Calculated properties

1. Ca$_2$Ti$_2$MnO$_8$ [C2/m], neutral interstitial hydrogen, 26-atom cell, from the pure elements: r2SCAN (remark: doubtful: it includes the strain energy of another functional's geometry) ΔE$_f$ 0.95 eV
2. W$_2$Mo$_2$SSe$_7$ [Pm], neutral molybdenum-site vacancy (next to 6 Se), 24-atom cell, from the pure elements: r2SCAN+D3(BJ) ΔE$_f$ 5.22 eV
3. ordered Sr$_{0.5}$Ca$_{0.5}$ [P4/mmm], neutral strontium-site vacancy, 32-atom cell, Sr-rich: PET-OMat-S (machine-learned potential) ΔE$_f$ 0.93 eV
4. In$_3$N$_2$As [P6$_3$mc], neutral arsenic-site vacancy, 36-atom cell, from the pure elements: PBE ΔE$_f$ -0.45 eV
5. LaAgO$_2$ [P6$_3$/mmc], neutral oxygen-site vacancy, 32-atom cell, from the pure elements: PBE ΔE$_f$ 4.16 eV
6. KIn2Ga2 [I4/mmm], neutral K-on-In antisite, 25-atom cell, from the pure elements: PBE (remark: doubtful: it includes the strain energy of another functional's geometry) ΔE$_f$ 1.19 eV
7. CrHf$_2$CN$_2$ [P3m1], neutral antisite chromium on the hafnium sublattice (next to 3 C and 3 N), 24-atom cell, from the pure elements: MACE-MPA-0 (machine-learned potential) ΔE$_f$ 2.34 eV
8. Nb$_2$CAl MAX phase, neutral aluminum-site vacancy, 32-atom cell, from the pure elements: r2SCAN ΔE$_f$ 3.34 eV